First-principles data

- neutral V atom interacting with a neutral Cu atom in vacuum, lowest potential curve found, separated-atom asymptote set to zero: scalar-relativistic LDA (remark: not checked against measurements) interaction potential at an internuclear distance of 1.1 Å 41.90 eV, interaction potential at an internuclear distance of 1.2 Å 24.73 eV, interaction potential at an internuclear distance of 1.3 Å 14.32 eV, interaction potential at an internuclear distance of 1.4 Å 8.006 eV, interaction potential at an internuclear distance of 1.5 Å 4.114 eV, interaction potential at an internuclear distance of 1.6 Å 1.668 eV